When an N atom (in C2H6N; bonded to 2 C, and to Ga of the surface) of the adsorbed product of the step SiMe3(NMe2) → SiMe3* + NMe2* on bare, unpassivated (10-10) GaN (adsorbed at an areal density of 1.01/nm²) is calculated with HSE06 ΔSCF on r2SCAN+rVV10 geometries (remark: not checked against measurements; the product may have lower forms), the core-level N 1s binding-energy shift (relative to N bonded to 2 C and Si in gaseous SiMe3(NMe2)) is -1.53 eV.
We ran PBEsol ΔSCF on r2SCAN geometries on N$_{\mathrm{O}}$-v$_{\mathrm{O}}$ in sinoite (disilicon dinitride oxide) (charge +1, atom: N with 3 Si at 1.65 to 1.76 Å, 2.7 Å from the defect) (remark: such values missed their lab check) and found that its core-level N 1s binding-energy shift (relative to the perfect crystal) is 1.35 eV.
We ran HSE06 ΔSCF on r2SCAN geometries on H$_{\mathrm{i}}$-N$_{\mathrm{i}}$ in 4H-carborundum in No. 186 (4H polytype, charge 0, on the C site with 4 Si at 1.88 to 1.90 Å, atom: N with 1 C at 1.41 Å and 2 Si at 1.69 to 1.70 Å, part of the defect) (remark: such values missed their lab check) and found that its core-level N 1s binding-energy shift (relative to N on C's site at charge +1) is -2.25 eV.
We ran r2SCAN ΔSCF on r2SCAN+rVV10 geometries on an N atom (in C6H16NSi; bonded to 2 C and Si; accepting an H bond from O) of reacted SiH3(NiPr2) (split into C6H16NSi (on O) and H (on Si)) on a-SiO$_{2}$ (4.1 OH/nm²) (adsorbed at an areal density of 0.69/nm²) (remark: not checked against measurements; one small patch, and a learned potential made the glass; the surface is metastable, as it has a lower form; other products may be lower) and found that its core-level N 1s binding-energy shift (relative to N bonded to 2 C and Si in gaseous SiH3(NiPr2)) is 0.66 eV, its initial-state part of the N 1s shift (relative to N bonded to 2 C and Si in gaseous SiH3(NiPr2)) is 1.47 eV and its final-state (screening) part of the N 1s shift (relative to N bonded to 2 C and Si in gaseous SiH3(NiPr2)) is -0.81 eV.
We ran HSE06 ΔSCF on r2SCAN+rVV10 geometries on an N atom (bonded to 2 C and Hf; one of 3 alike) of intact adsorbed Hf(NMe2)4 on Si$_{3}$N$_{4}$ (amorphous, 4.3 NH$_{2}$ + 4.3 NH per nm²) (adsorbed at an areal density of 0.86/nm²) (remark: not checked against measurements; one small patch, and a learned potential made the glass; the surface is metastable, as it has a lower form; a bond of the surface opens) and found that its core-level N 1s binding-energy shift (relative to N bonded to 2 C and Hf in gaseous Hf(NMe2)4) is -0.73 eV.
We ran PBEsol ΔSCF on r2SCAN+rVV10 geometries on an N atom (bonded to 2 C and Ti, and to Ru of the surface; one of 3 alike) of intact adsorbed Ti(NMe2)4 on clean (0001) surface of ruthenium (adsorbed at an areal density of 0.99/nm²) (remark: not checked against measurements) and found that its core-level N 1s binding-energy shift (relative to N bonded to 2 C and Ti in gaseous Ti(NMe2)4, after adding the adsorbate-free surface's work function) is 0.97 eV.
When N$_{\mathrm{Si}}$-C$_{\mathrm{i}}$ in diamond cubic elemental silicon in No. 227 (charge +1, atom: N with 3 Si at 1.70 to 1.80 Å, part of the defect) is calculated with PBEsol ΔSCF on r2SCAN geometries (remark: such values missed their lab check; one k-point can split like atoms by about 0.3 eV), the core-level N 1s binding-energy shift (relative to N on Si's site at charge -1) is 0.68 eV.
We ran HSE06 ΔSCF on r2SCAN+rVV10 geometries on an N atom (bonded to 2 C and Zr; accepting an H bond from O) of intact adsorbed Zr(NMe2)4 on a-HfO$_{2}$ (6.7 OH/nm²) (adsorbed at an areal density of 0.84/nm²) (remark: not checked against measurements; one small patch, and a learned potential made the glass; at best metastable, as a reacted form is lower; a bond of the surface opens) and found that its core-level N 1s binding-energy shift (relative to N bonded to 2 C and Zr in gaseous Zr(NMe2)4) is -0.19 eV.
We ran HSE06 ΔSCF on r2SCAN+rVV10 geometries on an N atom (in C8H25N4Sn; bonded to 2 C and Sn, and to Ga of the surface) of reacted Sn(NMe2)4 (turned into C8H25N4Sn (with H from the slab, on Ga and O)) on a-InGaZnO$_{4}$ (6.9 OH/nm²) (adsorbed at an areal density of 0.86/nm²) (remark: not checked against measurements; one small patch, and a learned potential made the glass; the surface is metastable, as it has a lower form; other products may be lower) and found that its core-level N 1s binding-energy shift (relative to N bonded to 2 C and Sn in gaseous Sn(NMe2)4) is 0.65 eV.
When the Mg$_{\mathrm{B}}$ defect in hexagonal boron nitride (at the measured lattice, charge -1, atom: N with 2 B at 1.39 Å and 1 Mg at 1.88 Å, 1.7 Å from the defect) is calculated with r2SCAN ΔSCF (remark: such values missed their lab check), the core-level N 1s binding-energy shift (relative to the perfect crystal) is -3.33 eV, the initial-state part of the N 1s shift (relative to the perfect crystal) is -3.27 eV and the final-state (screening) part of the N 1s shift (relative to the perfect crystal) is -0.06 eV.
When an N atom (bonded to H and 2 C, and to Ru of the surface) of intact adsorbed HNMe2 on bare, unpassivated (110) RuAl (adsorbed at an areal density of 1.00/nm²) is calculated with RPBE ΔSCF on r2SCAN+rVV10 geometries (remark: not checked against measurements), the core-level N 1s binding-energy shift (relative to N bonded to H and 2 C in gaseous HNMe2, after adding the adsorbate-free surface's work function) is -0.17 eV.
When an N atom (bonded to 2 C and Si; one of 2 alike) of intact adsorbed SiMe2(NMe2)2 on p(2×2)-O/Ir(111) (0.25 ML, fcc hollow) (adsorbed at an areal density of 0.98/nm²) is calculated with RPBE ΔSCF on r2SCAN+rVV10 geometries (remark: not checked against measurements), the core-level N 1s binding-energy shift (relative to N bonded to 2 C and Si in gaseous SiMe2(NMe2)2, after adding the adsorbate-free surface's work function) is 0.15 eV.